HISS run on orthorhombic TlFeBr3(010) surface (Pnma, no. 62), 3.8 Å thick film finished: theoretical electronic band gap = 4.2 eV
PBEsol+DMFT run on Ca2MnSnSe4 (P2/m), neutral Ca vacancy (site 2 of 2), 32-atom cell finished: largest persistent d-electron local moment in the paramagnet = 4.847 Bohr magnetons, largest instantaneous d-shell magnetic moment = 4.863 Bohr magnetons
r²SCAN run on TaNb4TiC3 (Cm), neutral Nb vacancy (site 2 of 4), 36-atom cell finished: average nearest-neighbor outward relaxation at the defect site = 0.051 Å, displacement d_max of the most displaced host atom = 0.086 Å
vdW-DF2 run on tetragonal Gd2CoAl4Ge2(001) surface (I4/mmm, no. 139), 9.7 Å thick film finished: density of states within about 0.2 eV of the Fermi energy = 0.793 states/eV per atom, largest atomic spin magnetic moment = 6.674 Bohr magnetons
OFR2 run on tetragonal Ba2RhPdGa (P4/nmm, no. 129), neutral Pd_Ga defect, simulation box of 30 atoms finished: density of states within about 0.4 eV of the Fermi energy = 0.506 states/eV per atom
optB88-vdW run on BaCa3Ag4Se2Te2F4 (I4mm) (remark: doubtful: it includes the strain energy of another functional's geometry) finished: alloy formation enthalpy from the P4mm parent compounds Ba2Ag2SeTeF2 and Ca2Ag2SeTeF2 = 12.26 meV per atom
HSE run on hexagonal ordered LaCuGe0.5Sn0.5(11-20) surface (P-6m2, no. 187), 8.8 Å thick film (remark: doubtful: it includes the strain energy of another functional's geometry) finished: surface energy σ = 1.2 J/m2
SevenNet-0+D3(BJ) (machine-learned potential) run on trigonal ordered InTe0.5Se0.5 (P-3m1, no. 164) finished: volume per atom = 33 Å^3/atom
vdW-DF3-opt2 run on Sc2HfGa5 (I4mm) finished: density of states within about 0.4 eV of the Fermi energy = 0.480 states/eV per atom
DFT-LDA run on monoclinic Pb2HgS3(010) surface (C2/m, no. 12), 14.8 Å thick film (remark: doubtful: it includes the strain energy of another functional's geometry) finished: surface energy σ = 0.3 J/m2
r2SCAN+D3(BJ)-ATM run on Ca2Mg25Sc18Ru9 (Cmmm), middle pair finished: density of states within about 0.4 eV of the Fermi energy = 0.430 states/eV per atom
rMS-RPBEl run on chalcopyrite GaAlAs2 (I-42d), neutral Ga-on-Al antisite, 40-atom cell, from the pure elements (remark: doubtful: it includes the strain energy of another functional's geometry) finished: E_f = 0.4 eV